Task: estimate the HSE06 result for GaInMo2O6 in #6.
Answer: ΔE_f -1.5 eV per atom